formula & symmetry & system & functional & result \\
\hline
RuIr$_{5}$ & #12 & (100) surface plane, slab thickness = 4.4 Å & LDA & E$_{vac}$ − E$_{F}$ 5.69 eV \\
AlIn & #123 & - & GGA-PBEsol & V/N 21.2 Å³ per atom \\
W$_{4}$S$_{3}$Se$_{5}$ & #156 & chlorine incorporated on the selenium sublattice (site 3 of 5), substituted fraction x = 1/15 & r2SCAN+D3(BJ) & lattice parameter a 3.239 Å; c lattice constant 25.64 Å; average bond length at the dopant site (3 nearest neighbors) 2.504 Å; relative change in volume per atom -0.656 % \\
Pt$_{4}$SSe$_{7}$ & #6 & - & PBE+D3(BJ) & density of states within about 0.4 eV of the Fermi energy 0.240 states/eV per atom \\